Within HSE06, BaPbO3 in Imma is found to have an electronic permittivity of 5.89, a refractive index of 2.43, a birefringence of 0.018, a reflectance below the gap of 0.173 and an electronic polarisability of 11.7 Å³ per formula unit.

alpha-Co2P2O7 in P21/c (T = 300 K) was studied in r2SCAN+U, where its frequency below which heat is carried (50%) equals 59 cm-1 and its frequency below which heat is carried (90%) equals 173 cm-1.

olivine-type Mg2GeS4 (T = 600 K) was studied in r2SCAN, where its lattice thermal conductivity equals 2.2 W/(m K), its isotopically pure lattice thermal conductivity equals 2.2 W/(m K), its lattice thermal conductivity in 100 nm grains equals 1.8 W/(m K), its lattice thermal diffusivity equals 1.1 mm²/s, its isochoric heat capacity equals 1.95 MJ/(m³ K) and its heat capacity weighted anharmonic linewidth percent of frequency equals 4.1.

Within r2SCAN+rVV10, strontium calcium tin selenide (SrCa2SnSe4) in P2/m is found to have a rms displacement along one axis at 298 K (Sr) of 0.097 Å, a rms displacement along one axis at 298 K (Ca) of 0.101 Å, a rms displacement along one axis at 298 K (Sn) of 0.131 Å and a rms displacement along one axis at 298 K (Se) of 0.100 Å.

Within r2SCAN+rVV10, cesium dysprosium sulfide (CsDyS2) in P63/mmc (T = 600 K) is found to have a lattice thermal conductivity (a) of 2.2 W/(m K), a lattice thermal conductivity (b) of 2.2 W/(m K) and a lattice thermal conductivity (c) of 1.3 W/(m K).

half-Heusler LiMgBi (T = 300 K) was studied in r2SCAN+rVV10, where its frequency below which heat is carried in 100 nm grains (50%) equals 49 cm-1 and its frequency below which heat is carried in 100 nm grains (90%) equals 79 cm-1.

buetschliite (K2Ca(CO3)2) was studied in r2SCAN, where its band gap's slope at 300 K (by vibrations at a fixed lattice) equals -0.98 meV/K, its band gap's zero point shift (by vibrations at a fixed lattice) equals -702 meV and its band gap's shift at 300 K (by vibrations at a fixed lattice) equals -860 meV.

Within r2SCAN, LiCaSn in P-6m2 is found to have a highest phonon energy of 45 meV.